Compound, Case, Functional, Remark, Result
pair of neutral N and Se atoms in vacuum, "lowest electronic state found, relative to the separate atoms", scalar-relativistic CCSD(T), "not checked against measurements; less sure, as one determinant describes the pair poorly", interaction energy (0.6 Å apart) 287.5 eV
pair of neutral Os and Pt atoms in vacuum, "lowest electronic state found, relative to the separate atoms", scalar-relativistic Hartree-Fock, not checked against measurements, interaction energy (1 Å apart) 313.2 eV
pair of neutral Ne and Sn atoms in vacuum, "lowest electronic state found, relative to the separate atoms", scalar-relativistic LDA, not checked against measurements, interaction energy (1.8 Å apart) 2.156 eV; interaction energy (2 Å apart) 0.826 eV; interaction energy (2.2 Å apart) 0.260 eV; interaction energy (2.4 Å apart) 0.028 eV; interaction energy (2.6 Å apart) -0.056 eV; interaction energy (2.8 Å apart) -0.075 eV
pair of neutral Cu and Kr atoms in vacuum, "lowest electronic state found, relative to the separate atoms", scalar-relativistic CCSD(T), not checked against measurements, interaction energy (0.35 Å apart) 4610.1 eV; interaction energy (0.4 Å apart) 3189.3 eV; interaction energy (0.45 Å apart) 2295.9 eV; interaction energy (0.5 Å apart) 1675.4 eV; interaction energy (0.6 Å apart) 938.7 eV; interaction energy (0.7 Å apart) 544.1 eV
pair of neutral P and Ru atoms in vacuum, "lowest electronic state found, relative to the separate atoms", scalar-relativistic LDA, not checked against measurements, interaction energy (0.2 Å apart) 11772.3 eV; interaction energy (0.25 Å apart) 7206.8 eV; interaction energy (0.3 Å apart) 4736.0 eV; interaction energy (0.35 Å apart) 3296.1 eV; interaction energy (0.4 Å apart) 2337.4 eV; interaction energy (0.45 Å apart) 1666.1 eV
pair of neutral Ar and Se atoms in vacuum, "lowest electronic state found, relative to the separate atoms", scalar-relativistic ωB97M-V, not checked against measurements, interaction energy (1.1 Å apart) 76.39 eV; interaction energy (1.2 Å apart) 50.08 eV; interaction energy (1.3 Å apart) 32.74 eV; interaction energy (1.4 Å apart) 21.42 eV; interaction energy (1.5 Å apart) 14.07 eV; interaction energy (1.6 Å apart) 9.307 eV
pair of neutral F and Si atoms in vacuum, "lowest electronic state found, relative to the separate atoms", scalar-relativistic LDA, not checked against measurements, interaction energy (0.8 Å apart) 71.35 eV; interaction energy (0.9 Å apart) 36.52 eV; interaction energy (1 Å apart) 16.47 eV; interaction energy (1.1 Å apart) 5.136 eV; interaction energy (1.2 Å apart) -1.166 eV; interaction energy (1.3 Å apart) -4.562 eV
pair of neutral Cl and Tc atoms in vacuum, "lowest electronic state found, relative to the separate atoms", scalar-relativistic PBE0, not checked against measurements, interaction energy (1.2 Å apart) 43.39 eV; interaction energy (1.3 Å apart) 27.05 eV; interaction energy (1.4 Å apart) 16.42 eV; interaction energy (1.5 Å apart) 9.151 eV; interaction energy (1.6 Å apart) 4.189 eV; interaction energy (1.8 Å apart) -1.160 eV
an isolated pair of neutral Si and Os atoms, "lowest electronic state found, relative to the separate atoms", scalar-relativistic CCSD(T), "not checked against measurements; lacks spin-orbit coupling, which matters here", interaction energy (1.5 Å apart) 8.600 eV; interaction energy (1.6 Å apart) 3.513 eV; interaction energy (1.8 Å apart) -2.198 eV; interaction energy (2 Å apart) -4.001 eV
pair of neutral Se and Xe atoms in vacuum, "lowest electronic state found, relative to the separate atoms", scalar-relativistic r2SCAN, not checked against measurements, interaction energy (0.7 Å apart) 909.6 eV; interaction energy (0.8 Å apart) 554.3 eV; interaction energy (0.9 Å apart) 346.8 eV; interaction energy (1 Å apart) 225.9 eV; interaction energy (1.1 Å apart) 151.9 eV; interaction energy (1.2 Å apart) 103.9 eV
pair of neutral Co and W atoms in vacuum, "lowest electronic state found, relative to the separate atoms", scalar-relativistic ωB97M-V, not checked against measurements, interaction energy (0.7 Å apart) 700.1 eV; interaction energy (0.8 Å apart) 387.5 eV; interaction energy (0.9 Å apart) 221.6 eV
pair of neutral V and Se atoms in vacuum, "lowest electronic state found, relative to the separate atoms", scalar-relativistic CCSD(T), not checked against measurements, interaction energy (0.4 Å apart) 2614.0 eV; interaction energy (0.45 Å apart) 1817.9 eV; interaction energy (0.5 Å apart) 1302.0 eV; interaction energy (0.6 Å apart) 727.8 eV; interaction energy (0.7 Å apart) 442.7 eV; interaction energy (0.8 Å apart) 279.0 eV
an isolated pair of neutral K and Re atoms, "lowest electronic state found, relative to the separate atoms", scalar-relativistic Hartree-Fock, not checked against measurements, interaction energy (0.3 Å apart) 8186.8 eV; interaction energy (0.35 Å apart) 5475.6 eV; interaction energy (0.4 Å apart) 3772.7 eV; interaction energy (0.45 Å apart) 2648.6 eV; interaction energy (0.5 Å apart) 1904.0 eV; interaction energy (0.6 Å apart) 1056.5 eV
an isolated pair of neutral K and Zn atoms, "lowest electronic state found, relative to the separate atoms", scalar-relativistic MP2, not checked against measurements, interaction energy (1.8 Å apart) 5.993 eV; interaction energy (2 Å apart) 3.649 eV; interaction energy (2.2 Å apart) 2.193 eV; interaction energy (2.4 Å apart) 1.287 eV; interaction energy (2.6 Å apart) 0.728 eV; interaction energy (2.8 Å apart) 0.392 eV
pair of neutral Cd and Tl atoms in vacuum, "lowest electronic state found, relative to the separate atoms", scalar-relativistic ωB97M-V, not checked against measurements, interaction energy (0.9 Å apart) 518.6 eV; interaction energy (1 Å apart) 332.1 eV; interaction energy (1.1 Å apart) 216.9 eV
pair of neutral Ga and Au atoms in vacuum, "lowest electronic state found, relative to the separate atoms", scalar-relativistic CCSD(T), not checked against measurements, interaction energy (0.9 Å apart) 312.8 eV; interaction energy (1 Å apart) 197.1 eV; interaction energy (1.1 Å apart) 124.8 eV; interaction energy (1.2 Å apart) 78.17 eV; interaction energy (1.3 Å apart) 48.35 eV; interaction energy (1.4 Å apart) 29.44 eV